First-principles data

When a C atom (in a molecule with no bond to the surface; bonded to 3 C and Ru; one of 3 alike) of intact adsorbed (2,4-dimethylpentadienyl)(ethylcyclopentadienyl)ruthenium on (101) surface of α-cristobalite SiO2 with a single-silanol density of 4.9 nm⁻² (adsorbate coverage of 0.61 per nm²) is calculated with r²SCAN ΔSCF on r²SCAN+rVV10 geometries (remark: not checked against measurements), the core-level C 1s binding-energy shift (relative to C bonded to 3 C and Ru in gaseous Ru(EtCp)(dmpd), 1.43, 1.43, 1.50 and 2.15 Å from its heavy neighbours) is 0.22 eV, the initial-state part of the C 1s shift (relative to C bonded to 3 C and Ru in gaseous Ru(EtCp)(dmpd), 1.43, 1.43, 1.50 and 2.15 Å from its heavy neighbours) is 0.80 eV and the final-state (screening) part of the C 1s shift (relative to C bonded to 3 C and Ru in gaseous Ru(EtCp)(dmpd), 1.43, 1.43, 1.50 and 2.15 Å from its heavy neighbours) is -0.58 eV.